Task: estimate the PBEsol+DMFT result for rhombohedral Al₃NiNb₂ (R-3m, rhombohedral).
Answer: highest long-lived on-site d-electron moment in the paramagnetic (PM) phase 0.111 μB, largest instantaneous d-electron local moment 1.740 μB and quasiparticle mass enhancement 1/Z 1.149

Task: estimate the PBEsol+DMFT result for the tetragonal Ni₄CoFe₅(101) surface (P4/m, tetragonal) (8.9 Å thick layer).
Answer: highest long-lived on-site d-electron moment in the paramagnetic (PM) phase 2.781 μB and largest instantaneous d-electron local moment 2.902 μB

Task: estimate the PBEsol+DMFT result for a neutral Y-on-Al antisite (11-fold site) in YRhAl5 (P4/mmm) (56-atom cell).
Answer: highest long-lived on-site d-electron moment in the paramagnetic (PM) phase 0.028 μB and largest instantaneous d-electron local moment 1.121 μB

Task: estimate the PBEsol+DMFT result for TiVCoAl (F-43m).
Answer: highest long-lived on-site d-electron moment in the paramagnetic (PM) phase 2.543 μB and largest instantaneous d-electron local moment 2.910 μB

Task: estimate the PBEsol+DMFT result for infinite-layer SrCuO2 (P4/mmm).
Answer: highest long-lived on-site d-electron moment in the paramagnetic (PM) phase 0.169 μB and largest instantaneous d-electron local moment 0.754 μB

Task: estimate the PBEsol+DMFT result for a (001) film of Ni₂Mn (slab thickness ca. 11 Å, Miller indices {100} in the underlying cubic lattice, Fe substitution at the outermost Mn positions).
Answer: highest long-lived on-site d-electron moment in the paramagnetic (PM) phase 3.383 μB and largest instantaneous d-electron local moment 3.574 μB

Q: What does PBEsol+DMFT give for D022 Al₃V (I4/mmm, tetragonal)?
A: The highest long-lived on-site d-electron moment in the paramagnetic (PM) phase is 0.164 μB and the largest instantaneous d-electron local moment is 1.846 μB.

Q: What does PBEsol+DMFT give for the tetragonal Pt₇MnSi₂(100) surface (I4/mmm, tetragonal) (3.9 Å thick layer) (remark: not the ground state)?
A: The highest long-lived on-site d-electron moment in the paramagnetic (PM) phase is 4.194 μB and the largest instantaneous d-electron local moment is 4.265 μB.

Task: estimate the PBEsol+DMFT result for tetragonal Ir₂MnHf₃ (P4/mmm, tetragonal).
Answer: highest long-lived on-site d-electron moment in the paramagnetic (PM) phase 0.066 μB and largest instantaneous d-electron local moment 1.699 μB

Q: What does PBEsol+DMFT give for rhombohedral Zn₂Cu₂PdTi₂ (R-3m, rhombohedral)?
A: The highest long-lived on-site d-electron moment in the paramagnetic (PM) phase is 0.429 μB, the largest instantaneous d-electron local moment is 1.754 μB and the quasiparticle mass enhancement 1/Z is 1.454.

Task: estimate the PBEsol+DMFT result for the orthorhombic SnNiLaSi(001) surface (Cmcm, orthorhombic) (4.3 Å thick layer).
Answer: highest long-lived on-site d-electron moment in the paramagnetic (PM) phase 0.107 μB, largest instantaneous d-electron local moment 0.993 μB and quasiparticle mass enhancement 1/Z 1.101

Q: What does PBEsol+DMFT give for the rhombohedral ZnCr₂C(11-20) surface (R-3m, rhombohedral) (7.0 Å thick layer)?
A: The highest long-lived on-site d-electron moment in the paramagnetic (PM) phase is 3.338 μB and the largest instantaneous d-electron local moment is 3.603 μB.

Q: What does PBEsol+DMFT give for Mn incorporated on the vanadium sublattice in trigonal VTe₂ (P-3m1, trigonal) (1 of 9 replaced)?
A: The highest long-lived on-site d-electron moment in the paramagnetic (PM) phase is 3.266 μB and the largest instantaneous d-electron local moment is 3.467 μB.

Task: estimate the PBEsol+DMFT result for monoclinic VSiO₃ (C2/c, monoclinic) (remark: not the ground state).
Answer: highest long-lived on-site d-electron moment in the paramagnetic (PM) phase 2.955 μB and largest instantaneous d-electron local moment 3.011 μB

Q: What does PBEsol+DMFT give for Z phase (CrNbN)?
A: The highest long-lived on-site d-electron moment in the paramagnetic (PM) phase is 0.111 μB and the largest instantaneous d-electron local moment is 1.916 μB.

Q: What does PBEsol+DMFT give for Li2BaMnV2O8 (P-3)?
A: The highest long-lived on-site d-electron moment in the paramagnetic (PM) phase is 4.798 μB and the largest instantaneous d-electron local moment is 4.819 μB.

Task: estimate the PBEsol+DMFT result for orthorhombic NiPt₂Ti₃Ge₃ (Imm2, orthorhombic).
Answer: highest long-lived on-site d-electron moment in the paramagnetic (PM) phase 0.037 μB and largest instantaneous d-electron local moment 1.593 μB

Q: What does PBEsol+DMFT give for a neutral vacancy on the Pt sublattice in tetragonal ZnPt₂Rh (I4/mmm, tetragonal) (32-atom simulation cell)?
A: The highest long-lived on-site d-electron moment in the paramagnetic (PM) phase is 0.257 μB and the largest instantaneous d-electron local moment is 1.223 μB.

Q: What does PBEsol+DMFT give for Nb incorporated on the Si sublattice in β-Si₃N₄ (P6₃/m, hexagonal) (dopant: Nb, 16.7%)?
A: The highest long-lived on-site d-electron moment in the paramagnetic (PM) phase is 0.146 μB and the largest instantaneous d-electron local moment is 1.543 μB.

Q: What does PBEsol+DMFT give for monoclinic Rh₈WV₃ (C2/m, monoclinic)?
A: The highest long-lived on-site d-electron moment in the paramagnetic (PM) phase is 0.323 μB, the largest instantaneous d-electron local moment is 1.855 μB and the quasiparticle mass enhancement 1/Z is 1.228.

Task: estimate the PBEsol+DMFT result for tetragonal SnRh₂Cr (I4/mmm, tetragonal).
Answer: highest long-lived on-site d-electron moment in the paramagnetic (PM) phase 3.517 μB and largest instantaneous d-electron local moment 3.751 μB

Task: estimate the PBEsol+DMFT result for HfNbO4 (P-421m).
Answer: highest long-lived on-site d-electron moment in the paramagnetic (PM) phase 0.673 μB and largest instantaneous d-electron local moment 1.488 μB

Q: What does PBEsol+DMFT give for Cd incorporated on the Mn sublattice (next to 4 Co and 4 Mn) in cubic AlCoMn₂ (F-43m, cubic) (1 of 16 replaced)?
A: The highest long-lived on-site d-electron moment in the paramagnetic (PM) phase is 3.273 μB and the largest instantaneous d-electron local moment is 3.497 μB.

Task: estimate the PBEsol+DMFT result for Cr substituting for Co in Heusler MnCo2Si (Fm-3m) (1 in 16).
Answer: highest long-lived on-site d-electron moment in the paramagnetic (PM) phase 3.317 μB and largest instantaneous d-electron local moment 3.514 μB